Relaxed structures from a DFT study of a Si dangling bond (backed by two Si and one Ge, a centre of the Pb family) near the interface of SiO2 on Si0.75Ge0.25(001) strained to Si

They can include metastable forms and reference structures, such as a clean host or a free molecule. Learned potentials proposed many of the starting structures, and made any amorphous part.

A reaction's end (Ge20H9NO69Si113), relaxed in r2SCAN:
212
Lattice="10.8886 0 0 0 10.8886 0 0.5327 0.1803 30.2467" pbc="T T T"
O 2.82 8.206 0.144
O 8.329 2.718 0.236
Si 4.421 4.121 0.633
Si 1.664 7.11 0.589
Si 3.942 9.326 0.621
Si 1.297 1.286 0.707
Si 7.46 7.386 0.746
Si 9.152 9.112 0.738
Si 7.255 1.573 0.756
Si 9.447 3.785 0.826
Si 2.819 5.419 1.832
Si 5.586 8.208 1.929
Si 2.837 0.047 1.966
Si 8.326 5.531 1.956
Si 0.102 8.21 1.96
Si 5.692 2.776 2.053
Si 8.294 10.855 2.086
Si 0.047 2.609 2.166
Si 4.206 6.781 3.246
Si 4.22 1.412 3.321
Si 1.502 4.076 3.303
Si 1.474 9.562 3.335
Si 7.006 4.161 3.391
Si 9.702 6.813 3.366
Si 6.852 9.557 3.396
Si 9.612 1.284 3.511
Si 2.87 8.176 4.641
Si 2.873 2.767 4.699
Ge 0.14 5.414 4.746
Ge 5.532 5.453 4.733
Si 8.294 8.193 4.699
Si 8.311 2.762 4.772
Ge 0.123 10.827 4.831
Ge 5.508 10.914 4.78
Ge 1.514 1.405 6.14
Si 4.185 4.086 6.144
Ge 1.532 6.84 6.116
Ge 6.939 6.849 6.135
Si 4.149 9.505 6.129
Ge 6.926 1.416 6.165
Si 9.659 4.067 6.169
Si 9.604 9.484 6.179
Si 11.007 2.732 7.548
Si 5.538 2.76 7.536
Si 8.295 5.436 7.508
Si 2.861 5.452 7.529
Si 5.536 8.2 7.519
Si 10.997 8.157 7.516
Si 2.834 10.877 7.517
Si 8.285 10.892 7.535
Si 4.174 1.381 8.856
Si 9.626 1.377 8.906
Si 1.503 4.077 8.883
Si 6.935 4.09 8.883
Si 4.191 6.838 8.899
Si 9.643 6.797 8.867
Si 1.462 9.523 8.875
Si 6.908 9.542 8.885
Si 8.289 8.169 10.208
Si 2.866 2.737 10.252
Si 8.279 2.752 10.278
Ge 5.557 5.441 10.276
Ge 10.99 5.411 10.261
Si 2.832 8.21 10.261
Ge 5.509 10.912 10.261
Ge 10.975 10.863 10.287
Si 9.574 9.482 11.647
Ge 1.519 1.371 11.666
Ge 6.868 1.425 11.693
Si 4.195 4.068 11.673
Si 9.632 4.071 11.687
Ge 1.488 6.812 11.662
Ge 6.963 6.838 11.674
Si 4.146 9.571 11.676
Si 11.008 2.713 13.021
Si 2.891 5.443 13.035
Si 10.926 8.128 13.016
Si 5.535 8.226 12.978
Si 8.183 10.824 12.985
Si 8.314 5.442 13.08
Si 2.835 10.905 13.131
Si 5.505 2.787 13.15
Si 9.589 1.276 14.235
Si 1.44 9.413 14.343
Si 1.503 4.088 14.356
Si 4.247 6.879 14.351
Si 6.817 9.533 14.429
Si 6.951 4.141 14.478
Si 9.612 6.821 14.485
Si 4.159 1.422 14.558
Si 10.89 10.745 15.577
Si 8.344 2.655 15.662
Si 2.89 8.196 15.725
Ge 11.073 5.445 15.79
Ge 5.748 5.74 15.829
Si 8.227 8.239 15.794
Si 2.976 3.029 15.873
Ge 5.488 10.874 15.94
O 1.029 0.926 16.291
Si 10.008 3.67 16.941
Si 7.259 1.168 17.098
Si 4.172 4.617 17.064
Si 1.814 6.614 17.079
Si 9.388 9.772 17.079
Si 3.728 9.765 17.343
Si 0.725 2.063 17.405
O 2.24 2.695 17.39
Ge 6.852 7.235 17.483
O 2.997 5.616 17.639
O 8.344 10.934 17.625
H 2.301 9.823 17.83
H 3.316 1.371 18.023
O 4.938 3.945 18.347
H 9.577 4.022 18.306
N 3.846 0.602 18.446
O 6.742 2.017 18.415
O 1.059 7.218 18.393
O 9.957 8.995 18.413
H 4.795 0.929 18.611
Si 5.257 8.605 18.652
O 11.198 1.273 18.76
Si 6.272 3.418 19.089
O 7.471 4.511 19.123
O 9.533 6.441 19.137
Si 10.595 7.681 19.128
H 3.425 0.444 19.359
Si 7.95 6.068 19.351
O 5.931 9.847 19.543
O 4.755 7.528 19.804
Si 10.92 1.232 20.346
O 5.83 3.078 20.596
O 11.02 8.118 20.631
O 9.336 1.158 20.729
O 0.676 2.575 20.94
O 0.72 10.754 20.913
O 7.736 6.348 20.954
Si 5.68 10.361 21.065
O 4.69 0.753 21.16
O 3.263 2.911 21.262
Si 4.57 7.633 21.411
Si 4.739 2.338 21.522
O 1.607 4.936 21.65
Si 10.965 9.418 21.587
O 7.079 10.851 21.663
Si 1.793 3.319 21.826
O 3.04 7.248 21.757
Si 8.636 0.246 21.886
O 4.959 9.149 21.866
O 9.403 9.714 21.911
O 5.521 6.616 22.219
Si 7.043 6.112 22.404
Si 2.332 6.047 22.576
O 7.059 4.552 22.868
O 5.241 2.576 23.038
O 0.854 9.132 22.966
O 8.786 0.995 23.3
O 1.548 2.806 23.335
O 3.48 5.223 23.364
O 7.724 6.989 23.584
O 1.332 6.662 23.68
Si 6.259 3.538 23.857
H 2.009 3.22 24.072
Si 0.688 8.063 24.167
O 10.031 7.791 24.465
Si 8.12 1.222 24.748
O 7.245 2.584 24.706
O 5.401 4.428 24.903
Si 3.951 5.132 24.898
Si 8.602 7.244 24.922
O 7.203 10.816 25.14
O 1.387 8.629 25.49
O 2.804 4.195 25.567
O 4.039 6.599 25.554
O 8.754 5.836 25.727
O 9.342 1.433 25.781
O 7.967 8.38 25.895
O 5.448 8.845 25.942
Si 6.894 9.571 26.145
H 2.83 10.624 26.07
O 0.773 2.711 26.387
Si 4.545 7.684 26.648
Si 2.149 9.461 26.648
Si 10.175 2.258 26.886
Si 2.05 3.58 26.858
O 9.368 3.633 27.206
Si 8.978 5.212 27.207
O 3.255 8.433 27.282
O 3.111 2.623 27.605
O 5.279 4.169 27.648
O 6.936 10.198 27.644
O 1.081 9.979 27.75
O 1.635 4.812 27.807
O 5.397 6.851 27.757
O 10.184 6.055 27.918
O 5.38 1.462 27.955
O 7.6 5.38 28.027
O 10.375 1.23 28.128
Si 4.575 2.83 28.255
Si 6.021 5.461 28.32
Si 6.16 0.249 28.712
Si 0.582 5.556 28.779
Si 11.038 10.788 28.797
O 9.925 9.774 29.408
O 1.379 6.762 29.501
O 5.106 10.212 29.524
H 7.711 7.334 29.557
O 7.224 0.954 29.693
O 4.444 3.12 29.843
O 10.919 4.475 29.838
O 5.777 5.376 29.927
H 2.351 2.43 29.982
O 1.004 0.34 30.091

A reaction's end (Ge20H9NO69Si113), relaxed in r2SCAN:
212
Lattice="10.8886 0 0 0 10.8886 0 0.5327 0.1803 30.2467" pbc="T T T"
O 2.818 8.205 0.131
O 8.328 2.716 0.223
Si 4.412 4.117 0.615
Si 1.663 7.107 0.574
Si 3.94 9.326 0.606
Si 1.286 1.286 0.689
Si 7.253 1.57 0.736
Si 7.455 7.384 0.734
Si 9.148 9.108 0.724
Si 9.444 3.782 0.816
Si 2.817 5.419 1.82
Si 2.831 0.048 1.948
Si 8.323 5.531 1.942
Si 0.1 8.209 1.944
Si 5.583 8.209 1.917
Si 5.688 2.774 2.032
Si 8.293 10.855 2.069
Si 0.045 2.609 2.156
Si 4.204 6.783 3.234
Si 4.216 1.413 3.302
Si 1.5 4.079 3.291
Si 1.471 9.564 3.319
Si 7.001 4.16 3.374
Si 9.7 6.815 3.351
Si 6.851 9.56 3.382
Si 9.609 1.284 3.497
Si 2.869 8.181 4.628
Si 2.874 2.771 4.684
Ge 0.139 5.419 4.733
Ge 5.532 5.456 4.718
Si 8.295 8.197 4.684
Ge 5.507 0.031 4.764
Si 8.309 2.765 4.756
Ge 0.122 10.829 4.817
Ge 1.513 1.41 6.124
Si 4.185 4.091 6.13
Ge 1.532 6.846 6.103
Ge 6.94 6.852 6.118
Si 4.151 9.511 6.114
Ge 6.925 1.421 6.151
Si 9.658 4.072 6.153
Si 9.605 9.488 6.165
Si 11.009 2.741 7.532
Si 5.54 2.768 7.523
Si 8.298 5.443 7.495
Si 2.864 5.46 7.515
Si 5.539 8.206 7.502
Si 10.998 8.165 7.505
Si 2.837 10.887 7.501
Si 8.287 10.899 7.52
Si 4.173 1.395 8.844
Si 9.63 1.386 8.89
Si 1.505 4.087 8.87
Si 6.939 4.098 8.871
Si 4.198 6.845 8.885
Si 9.643 6.805 8.856
Si 1.47 9.53 8.858
Si 6.909 9.549 8.869
Si 2.871 2.755 10.245
Ge 10.995 5.422 10.25
Si 2.842 8.219 10.246
Si 8.288 8.177 10.195
Ge 5.509 10.922 10.24
Si 8.285 2.761 10.265
Ge 5.563 5.451 10.265
Ge 10.989 10.878 10.267
Ge 1.503 6.821 11.648
Si 9.589 9.494 11.617
Ge 1.523 1.388 11.656
Ge 6.866 1.433 11.671
Si 4.202 4.086 11.67
Si 9.64 4.08 11.674
Ge 6.964 6.847 11.67
Si 4.153 9.583 11.662
Si 8.198 10.837 12.944
Si 11.017 2.731 13.018
Si 2.9 5.462 13.041
Si 10.938 8.142 12.988
Si 5.54 8.245 12.974
Si 5.512 2.795 13.139
Si 8.323 5.449 13.069
Si 2.848 10.925 13.116
Si 9.572 1.3 14.208
Si 1.421 9.46 14.317
Si 1.526 4.091 14.363
Si 4.253 6.907 14.363
Si 6.869 9.538 14.395
Si 6.955 4.15 14.468
Si 9.639 6.831 14.458
Si 4.165 1.434 14.555
Si 10.869 10.784 15.552
Si 8.348 2.669 15.664
Si 2.823 8.208 15.709
Ge 11.083 5.459 15.781
Ge 5.761 5.749 15.821
Si 8.265 8.234 15.771
Si 2.986 3.023 15.9
Ge 5.581 10.916 15.881
O 0.97 1.013 16.23
Si 10.008 3.703 16.938
Si 7.288 1.175 17.122
Si 4.191 4.622 17.062
Si 1.812 6.611 17.097
Si 3.995 9.646 17.142
Si 9.407 9.772 17.066
Si 0.72 2.1 17.403
O 2.244 2.698 17.402
Ge 6.958 7.169 17.469
O 3.019 5.635 17.631
O 8.364 10.925 17.626
H 3.078 0.884 17.755
N 3.123 10.807 18.04
O 4.983 3.972 18.328
H 9.561 4.068 18.29
O 6.783 2.017 18.426
O 1.094 7.235 18.423
O 9.979 8.975 18.386
Si 5.383 8.541 18.62
H 2.323 10.561 18.601
O 11.155 1.274 18.727
Si 6.283 3.402 19.095
Si 10.608 7.679 19.143
O 7.506 4.475 19.156
O 9.582 6.415 19.168
Si 7.999 6.022 19.363
O 5.972 9.832 19.476
O 4.848 7.482 19.773
H 2.55 8.877 20.005
H 2.744 9.55 20.247
Si 10.868 1.28 20.318
O 5.801 3.091 20.589
O 11.002 8.152 20.638
O 9.283 1.215 20.692
O 0.63 2.632 20.879
O 0.647 10.806 20.912
O 4.618 0.763 21.041
O 7.753 6.332 20.953
Si 5.635 10.4 20.961
O 3.223 2.946 21.243
Si 4.608 7.64 21.374
Si 4.687 2.326 21.466
O 1.578 4.974 21.618
Si 10.898 9.464 21.576
O 7.011 10.936 21.593
O 3.079 7.232 21.702
Si 8.571 0.286 21.83
Si 1.751 3.353 21.785
O 4.967 9.17 21.792
O 9.322 9.74 21.837
O 5.543 6.645 22.229
Si 7.049 6.096 22.4
Si 2.335 6.069 22.537
O 7.025 4.532 22.849
O 5.199 2.54 22.991
O 0.772 9.194 22.965
O 8.754 0.993 23.264
O 1.472 2.836 23.287
O 3.459 5.225 23.338
O 1.35 6.726 23.629
O 7.756 6.956 23.577
Si 6.213 3.502 23.815
H 1.948 3.225 24.028
Si 0.68 8.099 24.149
O 10.043 7.781 24.495
Si 8.096 1.211 24.716
O 7.198 2.557 24.676
O 5.361 4.388 24.872
Si 3.927 5.119 24.87
Si 8.609 7.225 24.924
O 7.202 10.793 25.118
O 2.768 4.195 25.538
O 4.035 6.58 25.538
O 1.405 8.673 25.455
O 9.321 1.44 25.745
O 8.755 5.818 25.728
O 7.955 8.358 25.89
O 5.439 8.833 25.922
Si 6.887 9.555 26.127
H 2.857 10.64 26.102
O 0.759 2.698 26.371
Si 4.539 7.67 26.627
Si 2.16 9.468 26.641
Si 2.036 3.572 26.835
Si 10.158 2.245 26.861
O 9.361 3.619 27.208
Si 8.974 5.198 27.208
O 3.249 8.417 27.266
O 3.107 2.621 27.576
O 5.277 4.165 27.631
O 6.926 10.191 27.624
O 5.396 6.845 27.739
O 1.084 9.968 27.746
O 1.626 4.799 27.793
O 5.374 1.459 27.942
O 10.177 6.044 27.919
O 7.597 5.371 28.027
O 10.355 1.206 28.095
Si 4.567 2.828 28.234
Si 6.015 5.457 28.305
Si 6.156 0.245 28.693
Si 0.581 5.547 28.77
Si 11.029 10.779 28.779
O 9.919 9.761 29.392
O 1.383 6.754 29.487
H 7.705 7.333 29.545
O 5.104 10.211 29.511
O 7.224 0.95 29.673
O 4.429 3.121 29.823
O 10.926 4.47 29.836
O 5.765 5.375 29.912
H 2.34 2.426 29.96
O 0.981 0.346 30.078

A reaction's end (Ge20H9NO69Si113), relaxed in r2SCAN:
212
Lattice="10.8886 0 0 0 10.8886 0 0.5327 0.1803 30.2467" pbc="T T T"
O 2.823 8.199 0.147
O 8.334 2.71 0.241
Si 4.405 4.117 0.636
Si 1.665 7.105 0.594
Si 3.944 9.32 0.626
Si 1.292 1.276 0.705
Si 9.151 9.103 0.748
Si 7.256 1.567 0.755
Si 9.45 3.78 0.831
Si 7.461 7.378 0.758
Si 2.818 5.418 1.845
Si 5.589 8.205 1.938
Si 2.837 0.041 1.967
Si 5.69 2.771 2.046
Si 8.331 5.524 1.964
Si 0.105 8.205 1.966
Si 8.299 10.853 2.089
Si 0.056 2.608 2.169
Si 4.225 1.405 3.321
Si 1.509 4.071 3.313
Si 4.212 6.779 3.256
Si 1.48 9.557 3.341
Si 7.008 4.152 3.392
Si 9.71 6.806 3.372
Si 6.861 9.553 3.402
Si 9.622 1.28 3.513
Si 2.886 2.763 4.705
Ge 5.544 5.45 4.739
Si 2.881 8.177 4.653
Si 8.307 8.19 4.704
Si 8.321 2.759 4.775
Ge 0.15 5.412 4.756
Ge 0.134 10.825 4.837
Ge 5.521 10.913 4.783
Ge 1.531 1.4 6.147
Ge 1.546 6.835 6.125
Ge 6.955 6.843 6.141
Si 4.169 9.506 6.138
Ge 6.942 1.411 6.171
Si 4.201 4.081 6.151
Si 9.673 4.062 6.176
Si 9.62 9.48 6.184
Si 5.559 2.76 7.543
Si 2.88 5.449 7.537
Si 8.315 5.434 7.517
Si 5.557 8.197 7.526
Si 11.015 8.157 7.525
Si 2.862 10.883 7.527
Si 8.305 10.888 7.541
Si 0.139 2.73 7.555
Si 4.196 1.393 8.876
Si 9.652 1.37 8.911
Si 1.525 4.074 8.894
Si 6.96 4.084 8.892
Si 4.217 6.831 8.906
Si 9.661 6.798 8.878
Si 1.498 9.515 8.874
Si 6.928 9.54 8.894
Si 8.307 8.167 10.222
Si 8.308 2.746 10.285
Si 2.895 2.755 10.281
Ge 5.583 5.434 10.286
Ge 11.014 5.412 10.268
Si 2.865 8.204 10.27
Ge 5.535 10.916 10.269
Ge 11.022 10.862 10.279
Si 9.63 9.479 11.63
Ge 1.551 1.369 11.677
Ge 6.9 1.422 11.703
Si 4.231 4.087 11.715
Si 9.664 4.067 11.692
Ge 1.526 6.799 11.672
Ge 6.978 6.83 11.691
Si 4.177 9.57 11.681
Si 11.054 2.726 13.03
Si 10.958 8.111 13.011
Si 5.57 8.243 12.996
Si 8.263 10.831 12.958
Si 8.338 5.429 13.085
Si 2.928 5.471 13.092
Si 2.878 10.909 13.14
Si 5.534 2.773 13.176
Si 9.613 1.316 14.237
Si 1.434 9.444 14.328
Si 1.578 4.048 14.391
Si 4.256 6.959 14.421
Si 6.933 9.529 14.384
Si 6.974 4.143 14.497
Si 9.662 6.787 14.482
Si 4.228 1.374 14.591
Si 10.883 10.763 15.562
Si 8.358 2.65 15.697
Ge 11.097 5.39 15.791
Ge 5.747 5.744 15.833
Si 2.806 8.245 15.804
Si 8.274 8.193 15.777
Si 3.027 2.945 15.935
Ge 5.597 10.79 15.895
O 1.047 0.859 16.351
Si 10.053 3.624 16.971
Si 7.276 1.123 17.105
Si 4.189 4.59 17.063
Si 1.792 6.559 17.111
Si 9.405 9.742 17.052
Si 3.835 9.741 17.31
Si 0.781 2.02 17.449
O 2.284 2.647 17.436
H 3.396 0.261 17.499
Ge 6.899 7.198 17.472
O 3.015 5.599 17.636
O 8.38 10.897 17.636
O 4.981 3.959 18.34
H 9.637 4.01 18.332
O 6.773 1.985 18.413
O 10.038 8.957 18.365
O 1.052 7.106 18.47
Si 5.374 8.633 18.624
H 1.497 9.861 18.657
O 11.205 1.228 18.795
N 2.419 9.546 18.949
Si 6.29 3.377 19.075
O 7.504 4.462 19.123
Si 10.575 7.636 19.149
O 9.515 6.414 19.177
Si 7.933 6.022 19.357
H 2.308 8.634 19.383
O 6.038 9.86 19.527
H 2.709 10.209 19.665
O 4.776 7.585 19.772
Si 10.863 1.276 20.371
O 5.82 3.085 20.583
O 10.989 8.148 20.636
O 9.272 1.216 20.725
O 0.615 2.635 20.925
O 4.591 0.782 20.979
O 7.691 6.317 20.952
Si 5.64 10.436 20.99
O 0.622 10.798 20.989
O 3.216 2.971 21.21
Si 4.675 2.343 21.437
Si 4.572 7.694 21.379
O 1.579 4.994 21.62
Si 10.846 9.443 21.6
O 3.033 7.289 21.696
O 6.978 10.997 21.677
Si 1.756 3.374 21.791
O 4.912 9.229 21.804
O 9.263 9.718 21.817
Si 8.557 0.29 21.862
O 5.508 6.702 22.229
Si 6.998 6.106 22.405
Si 2.325 6.097 22.539
O 6.952 4.543 22.848
O 5.164 2.525 22.973
O 0.703 9.171 22.994
O 8.796 0.957 23.305
O 1.515 2.858 23.299
O 3.465 5.267 23.333
O 1.339 6.724 23.646
O 7.723 6.944 23.588
Si 6.173 3.485 23.809
H 1.967 3.27 24.043
Si 0.644 8.079 24.18
O 10.015 7.734 24.523
O 7.185 2.542 24.64
Si 8.091 1.205 24.734
O 5.316 4.345 24.882
Si 3.908 5.124 24.873
Si 8.57 7.204 24.943
O 7.19 10.791 25.132
O 2.725 4.219 25.527
O 1.37 8.662 25.479
O 4.045 6.575 25.552
O 9.294 1.452 25.782
O 8.707 5.8 25.753
O 7.928 8.351 25.899
O 5.419 8.842 25.944
Si 6.87 9.556 26.145
H 2.842 10.62 26.105
O 0.744 2.703 26.394
Si 4.531 7.669 26.648
Si 2.142 9.456 26.658
Si 2.024 3.583 26.84
Si 10.146 2.248 26.893
O 9.349 3.621 27.243
Si 8.962 5.199 27.237
O 3.229 8.401 27.277
O 3.116 2.639 27.562
O 5.287 4.171 27.648
O 6.92 10.196 27.639
O 1.626 4.807 27.806
O 5.394 6.851 27.758
O 1.077 9.967 27.765
O 10.179 6.049 27.921
O 5.368 1.463 27.964
O 10.352 1.204 28.12
O 7.597 5.382 28.072
Si 4.566 2.838 28.245
Si 6.013 5.464 28.333
Si 6.153 0.248 28.713
Si 0.578 5.552 28.783
Si 11.023 10.774 28.804
O 9.915 9.753 29.412
O 1.38 6.755 29.505
O 5.104 10.209 29.529
H 7.712 7.332 29.568
O 7.226 0.95 29.689
O 4.415 3.133 29.832
O 10.918 4.471 29.842
O 5.753 5.384 29.937
H 2.343 2.401 29.959
O 0.975 0.335 30.103

A reaction's end (Ge20H9NO69Si113), relaxed in r2SCAN:
212
Lattice="10.8886 0 0 0 10.8886 0 0.5327 0.1803 30.2467" pbc="T T T"
O 8.335 2.712 0.241
O 2.824 8.2 0.15
Si 4.414 4.112 0.631
Si 1.669 7.103 0.594
Si 3.945 9.322 0.627
Si 1.292 1.278 0.705
Si 9.152 9.102 0.741
Si 7.258 1.567 0.754
Si 9.451 3.778 0.834
Si 7.46 7.378 0.751
Si 2.822 5.414 1.838
Si 5.589 8.204 1.935
Si 2.836 0.043 1.967
Si 5.691 2.769 2.047
Si 8.329 5.525 1.959
Si 0.104 8.204 1.961
Si 8.297 10.85 2.085
Si 0.053 2.604 2.172
Si 4.222 1.407 3.319
Si 1.506 4.073 3.308
Si 4.21 6.777 3.251
Si 1.476 9.558 3.337
Si 7.006 4.154 3.389
Si 9.706 6.809 3.367
Si 6.857 9.554 3.399
Si 9.615 1.278 3.512
Si 2.875 8.175 4.644
Si 2.881 2.764 4.7
Ge 0.145 5.413 4.75
Ge 5.539 5.449 4.734
Si 8.302 8.19 4.7
Si 8.315 2.759 4.771
Ge 0.126 10.823 4.832
Ge 5.513 10.914 4.781
Ge 1.518 1.403 6.137
Si 4.193 4.083 6.146
Ge 1.539 6.839 6.12
Ge 6.947 6.845 6.134
Si 4.156 9.505 6.13
Ge 6.933 1.415 6.167
Si 9.665 4.066 6.168
Si 9.613 9.48 6.181
Si 11.019 2.736 7.546
Si 5.547 2.761 7.539
Si 8.304 5.435 7.51
Si 2.872 5.452 7.53
Si 5.547 8.199 7.516
Si 11.004 8.156 7.522
Si 2.837 10.877 7.515
Si 8.296 10.891 7.534
Si 4.173 1.386 8.851
Si 9.641 1.379 8.9
Si 1.514 4.082 8.887
Si 6.947 4.09 8.888
Si 4.206 6.837 8.897
Si 9.651 6.795 8.873
Si 1.474 9.519 8.878
Si 6.919 9.54 8.882
Si 8.298 8.168 10.213
Ge 5.508 10.909 10.24
Si 2.879 2.747 10.259
Si 8.3 2.751 10.274
Ge 5.572 5.447 10.281
Ge 11.004 5.415 10.269
Si 2.849 8.204 10.262
Ge 10.992 10.871 10.283
Si 9.59 9.491 11.636
Ge 1.533 1.377 11.669
Ge 6.867 1.422 11.658
Si 4.212 4.08 11.681
Si 9.652 4.068 11.692
Ge 1.51 6.812 11.673
Ge 6.974 6.84 11.69
Si 4.164 9.568 11.67
Si 8.161 10.816 12.947
Si 11.021 2.708 13.036
Si 5.545 8.234 12.996
Si 10.957 8.157 13.009
Si 5.55 2.798 13.132
Si 2.902 5.438 13.062
Si 8.34 5.444 13.085
Si 2.875 10.919 13.119
Si 9.537 1.279 14.189
Si 1.535 4.059 14.39
Si 4.262 6.884 14.378
Si 1.442 9.466 14.352
Si 6.854 9.526 14.44
Si 4.22 1.442 14.542
Si 6.982 4.137 14.486
Si 9.655 6.836 14.461
Si 10.796 10.759 15.545
Si 8.373 2.659 15.693
Si 2.844 8.176 15.734
Ge 11.1 5.466 15.773
Ge 5.761 5.716 15.835
Si 8.264 8.207 15.79
Si 3.004 2.978 15.924
H 2.974 10.919 15.877
Ge 5.571 10.905 15.952
H 2.381 0.331 16.218
O 0.729 1.114 16.22
Si 10.007 3.761 16.966
Si 4.194 4.588 17.082
Si 1.825 6.585 17.114
Si 9.395 9.739 17.094
Si 7.305 1.167 17.156
Si 3.984 9.57 17.241
O 2.269 2.559 17.406
Si 0.682 2.142 17.457
Ge 6.989 7.112 17.485
O 3.013 5.587 17.655
O 8.372 10.906 17.658
H 2.852 0.549 18.262
O 5.011 3.959 18.344
H 9.51 4.174 18.28
N 2.947 10.434 18.322
O 1.101 7.199 18.436
O 9.982 8.95 18.41
O 6.813 2.009 18.469
Si 5.444 8.494 18.641
O 11.123 1.298 18.764
Si 6.305 3.397 19.126
O 7.527 4.464 19.215
Si 10.638 7.673 19.173
O 9.602 6.418 19.251
H 2.868 10.138 19.284
Si 8.02 6.013 19.406
O 6.031 9.792 19.499
O 4.853 7.468 19.796
Si 10.872 1.275 20.355
O 5.803 3.105 20.617
O 9.29 1.197 20.738
O 11.073 8.164 20.653
O 0.626 2.631 20.92
O 0.68 10.81 20.94
O 4.653 0.765 20.997
O 7.728 6.346 20.983
Si 5.659 10.387 20.966
O 3.221 2.918 21.26
Si 4.592 7.645 21.389
Si 4.693 2.317 21.474
O 1.592 4.97 21.623
Si 10.934 9.465 21.599
O 7.023 10.899 21.643
O 3.055 7.255 21.698
Si 1.757 3.351 21.81
O 4.92 9.189 21.78
Si 8.586 0.257 21.867
O 9.35 9.718 21.851
O 5.527 6.674 22.27
Si 7.027 6.103 22.43
Si 2.33 6.079 22.54
O 6.995 4.536 22.865
O 5.199 2.51 23.003
O 0.791 9.202 22.999
O 8.77 0.957 23.303
O 1.485 2.85 23.318
O 3.461 5.246 23.345
O 1.339 6.721 23.634
O 7.741 6.951 23.61
Si 6.202 3.488 23.827
H 1.952 3.253 24.058
Si 0.677 8.094 24.169
O 10.034 7.784 24.498
Si 8.097 1.203 24.743
O 7.204 2.551 24.678
O 5.339 4.361 24.886
Si 3.92 5.12 24.879
Si 8.608 7.224 24.946
O 7.195 10.793 25.149
O 2.749 4.206 25.543
O 1.396 8.643 25.489
O 4.043 6.575 25.557
O 8.765 5.818 25.75
O 9.314 1.44 25.779
O 7.96 8.357 25.916
O 5.441 8.828 25.944
H 2.85 10.621 26.103
Si 6.887 9.551 26.154
O 0.759 2.695 26.392
Si 4.542 7.665 26.649
Si 2.158 9.454 26.66
Si 2.036 3.574 26.847
Si 10.16 2.244 26.888
O 9.366 3.62 27.235
Si 8.982 5.199 27.23
O 3.252 8.409 27.287
O 3.119 2.625 27.575
O 5.292 4.162 27.647
O 6.928 10.183 27.652
O 1.632 4.796 27.812
O 5.399 6.842 27.761
O 1.089 9.965 27.766
O 10.186 6.045 27.941
O 5.377 1.455 27.96
O 7.605 5.376 28.048
O 10.362 1.205 28.121
Si 4.574 2.828 28.246
Si 6.023 5.455 28.326
Si 6.158 0.243 28.714
Si 0.589 5.545 28.79
Si 11.032 10.773 28.8
O 9.921 9.754 29.409
O 1.391 6.751 29.505
O 5.105 10.212 29.534
H 7.709 7.33 29.563
O 7.228 0.95 29.691
O 4.427 3.122 29.834
O 10.933 4.467 29.854
O 5.772 5.37 29.932
H 2.344 2.41 29.967
O 0.983 0.334 30.102
